{"compound": "tetragonal RuPtNiAl3", "space_group": "P4mm", "system": "neutral Pt vacancy, 24-atom cell", "method": "SOGGA", "density of states within about 0.4 eV of the Fermi energy [states/eV per atom]": 0.388}
{"compound": "tetragonal CoNi6Sb", "space_group": "P4/mmm", "method": "GGA-PBEsol", "density of states within about 0.4 eV of the Fermi energy [states/eV per atom]": 1.182, "spin polarization near the Fermi level [%]": -55.58, "maximum atom-resolved spin moment [Bohr magnetons]": 1.830}
{"compound": "hexagonal Mg5Ni", "space_group": "P-62m", "system": "neutral antisite Mg on the Ni sublattice, 36-atom cell", "method": "SCAN", "density of states within about 0.4 eV of the Fermi energy [states/eV per atom]": 0.387}
{"compound": "tetragonal MgCoNi2N", "space_group": "P4/mmm", "method": "vdW-DF2", "density of states within about 0.4 eV of the Fermi energy [states/eV per atom]": 0.730, "spin polarization near the Fermi level [%]": -23.73, "maximum atom-resolved spin moment [Bohr magnetons]": 1.190}
{"compound": "rhombohedral W3PN2", "space_group": "R32", "method": "WC", "density of states within about 0.4 eV of the Fermi energy [states/eV per atom]": 0.549}
{"compound": "SrCaGa4", "space_group": "F-43m", "system": "Na substituting for Sr, 12.5% Na", "method": "r²SCAN", "remark": "doubtful: the k-mesh, or the interpolation on it, may be too coarse", "density of states within about 0.4 eV of the Fermi energy [states/eV per atom]": 0.491}
{"compound": "Sr2Cu3InSn4", "space_group": "C222", "system": "Ca substituting for Sr, 1 in 6", "method": "GGA-PBEsol", "density of states within about 0.4 eV of the Fermi energy [states/eV per atom]": 0.305}
{"compound": "hexagonal ScRh6P4", "space_group": "P-6", "system": "Pt incorporated on the Rh sublattice (11-fold site), 1 in 18", "method": "r²SCAN+SOC", "density of states within about 0.4 eV of the Fermi energy [states/eV per atom]": 0.422}
{"compound": "orthorhombic Ti6Ir5", "space_group": "Cmmm", "method": "vdW-DF3-opt1", "density of states within about 0.4 eV of the Fermi energy [states/eV per atom]": 0.902}
{"compound": "TaNbW2", "space_group": "P4/mmm", "system": "Ti substituting for Ta, 1 in 8", "method": "r²SCAN", "density of states within about 0.4 eV of the Fermi energy [states/eV per atom]": 0.795}
{"compound": "Sr3Cu2Zn2As4", "space_group": "P-3m1", "system": "neutral As vacancy (4-fold site), 33-atom cell", "method": "GGA-PBEsol", "density of states within about 0.4 eV of the Fermi energy [states/eV per atom]": 0.194}
{"compound": "BaCaNi4Ge2", "space_group": "P-6m2", "method": "HSE", "density of states within about 0.4 eV of the Fermi energy [states/eV per atom]": 0.445}
{"compound": "tetragonal Mg4RhNi", "space_group": "P4/mmm", "method": "DFT-LDA", "density of states within about 0.4 eV of the Fermi energy [states/eV per atom]": 0.413}
{"compound": "ZrTaC2", "space_group": "P3m1", "system": "neutral C vacancy (site 3 of 6), 36-atom cell", "method": "r²SCAN+SOC", "density of states within about 0.4 eV of the Fermi energy [states/eV per atom]": 0.228}
{"compound": "orthorhombic Fe2AgS3", "space_group": "Cmce", "method": "HISS", "density of states within about 0.4 eV of the Fermi energy [states/eV per atom]": 0.172}
{"compound": "orthorhombic LaCu2SnSb", "space_group": "Cmme", "system": "Pd incorporated on the Cu sublattice (5-fold site), 1 in 12", "method": "DFT-LDA", "density of states within about 0.4 eV of the Fermi energy [states/eV per atom]": 0.256}
{"compound": "TmNi4In", "space_group": "F-43m", "system": "neutral Tm vacancy, 24-atom cell", "method": "HSE", "remark": "doubtful", "density of states within about 0.4 eV of the Fermi energy [states/eV per atom]": 0.672, "M_tot per cell [Bohr magnetons]": 10.34}
{"compound": "tetragonal PtAu2", "space_group": "I4/mmm", "system": "Ni incorporated on the Pt sublattice, 1 in 9", "method": "HSE", "density of states within about 0.4 eV of the Fermi energy [states/eV per atom]": 0.336}
{"compound": "cubic RhPdCuIn", "space_group": "F-43m", "system": "Zn incorporated on the In sublattice, 12.5% Zn", "method": "GGA-PBEsol", "density of states within about 0.4 eV of the Fermi energy [states/eV per atom]": 0.463}
{"compound": "tetragonal RuIr2Co", "space_group": "I-4m2", "system": "neutral Co vacancy, 32-atom cell", "method": "GGA-PBEsol", "density of states within about 0.4 eV of the Fermi energy [states/eV per atom]": 1.238}
{"compound": "CaAg2Zn2", "space_group": "I4/mmm", "system": "neutral Ca vacancy, 25-atom cell", "method": "MS-B86bl", "density of states within about 0.4 eV of the Fermi energy [states/eV per atom]": 0.413}
{"compound": "monoclinic Ba3Pt7Ga2", "space_group": "C2/m", "method": "GGA-PBEsol", "density of states within about 0.4 eV of the Fermi energy [states/eV per atom]": 0.398}
{"compound": "triclinic ScAl5As5Se", "space_group": "P1", "method": "SOGGA", "density of states within about 0.4 eV of the Fermi energy [states/eV per atom]": 0.209, "mixing energy relative to Sc6As5Se and Al6As5Se in the C2/m structure [meV atom⁻¹]": 46.25}
{"compound": "rhombohedral Zr5C3N2", "space_group": "R-3m", "system": "neutral Zr vacancy (site 2 of 3), 40-atom cell", "method": "r²SCAN", "density of states within about 0.4 eV of the Fermi energy [states/eV per atom]": 0.157}